Calculated properties

* chalcopyrite ZnSiN<sub>2</sub>, -1.2% isotropic strain within the (001) plane: PBEsol minimum optical phonon frequency ω<sub>min</sub> at the Γ point (imaginary modes negative) 178.9 cm-1, mean electronic dielectric constant ε<sub>∞</sub> 5.206, average κ<sub>L</sub> at 300 K 60.74 W m-1 K-1, κ<sub>L</sub> (⊥ c, 300 K) 59.46 W m-1 K-1, c-axis component of the lattice thermal conductivity tensor at 300 K 63.30 W m-1 K-1, average lattice thermal conductivity of the isotopically pure crystal at 300 K 64.39 W m-1 K-1
* tin lead silicide (Sn<sub>2</sub>PbSi) (space group P3m1): HSE06 minimum optical phonon frequency ω<sub>min</sub> at the Γ point (imaginary modes negative) 24.52 cm-1